Computed values

We ran r2SCAN+rVV10 on Sn2TeSe in Ama2 and found that its crystallographic density Dx is 6.10 g cm⁻³ and its E_coh per atom is 3.35 eV/atom.

We ran r2SCAN+rVV10 on LiAlF4 in P3121 and found that its crystallographic density Dx is 2.22 g cm⁻³, its formation energy with respect to competing phases is 147 meV per atom and its E_coh per atom is 5.02 eV/atom.

We ran r2SCAN+rVV10 on K2Al2As2O7 in P6_3mc and found that its crystallographic density Dx is 3.11 g cm⁻³, its formation energy with respect to competing phases is 13 meV per atom and its E_coh per atom is 5.07 eV/atom.

We ran r2SCAN+rVV10 on Na2Ag2I in R-3m and found that its crystallographic density Dx is 4.76 g cm⁻³, its formation energy with respect to competing phases is 189 meV per atom, its E_coh per atom is 2.43 eV/atom and its electronic DOS g(EF) is 0.15 per eV per atom.

When RhNbTe2 in Cmce is calculated with r2SCAN+rVV10, the crystallographic density Dx is 7.83 g cm⁻³, the formation energy with respect to competing phases is 57 meV per atom, the E_coh per atom is 4.89 eV/atom and the electronic DOS g(EF) is 0.65 per eV per atom.

We ran r2SCAN+rVV10 on KLiTe in P4/nmm and found that its crystallographic density Dx is 3.27 g cm⁻³, its formation energy with respect to competing phases is -69 meV per atom and its E_coh per atom is 2.94 eV/atom.

When Th2Au3N2 in I4/mmm is calculated with r2SCAN, the crystallographic density Dx is 12.62 g cm⁻³, the E_coh per atom is 5.65 eV/atom and the electronic DOS g(EF) is 0.168 per eV per atom.

When NH3OF4 in R3m is calculated with r2SCAN+rVV10, the crystallographic density Dx is 1.63 g cm⁻³, the formation energy with respect to competing phases is 29 meV per atom and the E_coh per atom is 3.28 eV/atom.

We ran r2SCAN on LiNiAs in Pnma and found that its crystallographic density Dx is 5.29 g cm⁻³, its formation energy with respect to competing phases is 188 meV per atom, its E_coh per atom is 3.43 eV/atom and its electronic DOS g(EF) is 0.62 per eV per atom.

We ran r2SCAN on LaGa2 in P6/mmm and found that its crystallographic density Dx is 6.44 g cm⁻³, its formation energy with respect to competing phases is -73 meV per atom, its E_coh per atom is 4.02 eV/atom and its electronic DOS g(EF) is 0.45 per eV per atom.

We ran optB86b-vdW on HfH2Br2 in P-3m1 and found that its crystallographic density Dx is 7.25 g cm⁻³ and its formation energy with respect to competing phases is 88 meV per atom.

When MgZnAl in Amm2 is calculated with r2SCAN, the crystallographic density Dx is 3.76 g cm⁻³, the formation energy with respect to competing phases is 11 meV per atom, the E_coh per atom is 2.34 eV/atom and the electronic DOS g(EF) is 0.34 per eV per atom.

We ran optB86b-vdW on Cd5Se4I2 in P-4m2 and found that its crystallographic density Dx is 5.32 g cm⁻³ and its formation energy with respect to competing phases is 7 meV per atom.

We ran r2SCAN on SrMg6Cd2 in P4/mmm and found that its crystallographic density Dx is 3.37 g cm⁻³, its formation energy with respect to competing phases is 14 meV per atom, its E_coh per atom is 1.71 eV/atom and its electronic DOS g(EF) is 0.45 per eV per atom.

We ran r2SCAN on Ho2MgTiO6 in P21 and found that its crystallographic density Dx is 7.41 g cm⁻³ and its formation energy with respect to competing phases is 42 meV per atom.

When RbNaNb2O6 in Amm2 (no spin) is calculated with r2SCAN, the crystallographic density Dx is 4.97 g cm⁻³ and the E_coh per atom is 5.88 eV/atom.

We ran r2SCAN+rVV10 on CaCl2 in P4_2/mnm and found that its crystallographic density Dx is 2.19 g cm⁻³, its formation energy with respect to competing phases is 13 meV per atom and its E_coh per atom is 4.41 eV/atom. Experimentally, CaCl2 (Pnnm) has a cohesive energy of 4.2058 eV per atom (298 K, standard enthalpy of atomisation). Experimentally, CaCl2 (hydrophilite, Pnnm) has a density of 2.15 g/cm³.

We ran r2SCAN on TbScS3 in Pnma and found that its crystallographic density Dx is 4.67 g cm⁻³ and its formation energy with respect to competing phases is 0 meV per atom.

When KNi4As2 in R-3m is calculated with r2SCAN, the crystallographic density Dx is 6.11 g cm⁻³, the E_coh per atom is 3.91 eV/atom and the electronic DOS g(EF) is 0.87 per eV per atom.

When RhO2 in P4_2/mnm is calculated with r2SCAN, the crystallographic density Dx is 7.18 g cm⁻³, the formation energy with respect to competing phases is -206 meV per atom, the E_coh per atom is 4.66 eV/atom and the electronic DOS g(EF) is 0.44 per eV per atom. Measurements on RhO2 (P42/mnm) find a density of 7.2 g/cm³.

We ran r2SCAN+rVV10 on In3AsSe3 in Cmc2_1 and found that its crystallographic density Dx is 5.47 g cm⁻³, its formation energy with respect to competing phases is 2 meV per atom and its E_coh per atom is 3.31 eV/atom.

When Cu3TaSe3S in R3m is calculated with PBE, the crystallographic density Dx is 5.79 g cm⁻³, the formation energy with respect to competing phases is -1 meV per atom and the E_coh per atom is 4.25 eV/atom.

We ran r2SCAN on MoGaGe2 in P4_2/mnm and found that its crystallographic density Dx is 6.85 g cm⁻³, its E_coh per atom is 4.07 eV/atom and its electronic DOS g(EF) is 0.089 per eV per atom.

When TaWB3 in Cmcm is calculated with r2SCAN, the crystallographic density Dx is 13.73 g cm⁻³, the formation energy with respect to competing phases is 30 meV per atom, the E_coh per atom is 7.47 eV/atom and the electronic DOS g(EF) is 0.27 per eV per atom.

When TiWB4 in Immm is calculated with r2SCAN, the crystallographic density Dx is 8.89 g cm⁻³, the E_coh per atom is 6.89 eV/atom and the electronic DOS g(EF) is 0.30 per eV per atom.

When GaGeSe in R-3m is calculated with optB86b-vdW, the crystallographic density Dx is 4.98 g cm⁻³ and the formation energy with respect to competing phases is 10 meV per atom.

We ran r2SCAN on Na2SrSnS4 in Fmm2 and found that its crystallographic density Dx is 3.29 g cm⁻³, its formation energy with respect to competing phases is 43 meV per atom and its E_coh per atom is 3.73 eV/atom. In the lab, Na2SrSnS4 (trigonal, R3c) shows a density of 3.248 g/cm³ (calculated from X-ray cell).

When SrCo4Si2P10 in Pnnm is calculated with r2SCAN, the crystallographic density Dx is 4.77 g cm⁻³, the formation energy with respect to competing phases is 47 meV per atom and the E_coh per atom is 4.31 eV/atom.

When TeO2 in P-42_1m is calculated with r2SCAN, the crystallographic density Dx is 5.00 g cm⁻³ and the E_coh per atom is 3.70 eV/atom. In the lab, TeO2 (P41212) shows a density of 5.9 g/cm³ and a cohesive energy of 3.57 eV per atom (heats of formation).

We ran r2SCAN+D3 on SrIrN in P4/mmm and found that its crystallographic density Dx is 8.72 g cm⁻³ and its electronic DOS g(EF) is 0.247 per eV per atom.

When La2Ni2I in P-1 is calculated with r2SCAN, the crystallographic density Dx is 6.56 g cm⁻³, the E_coh per atom is 4.47 eV/atom and the electronic DOS g(EF) is 0.613 per eV per atom.

When CsB3H8 in Cmc2_1 is calculated with r2SCAN, the crystallographic density Dx is 2.04 g cm⁻³, the formation energy with respect to competing phases is 48 meV per atom and the E_coh per atom is 3.44 eV/atom.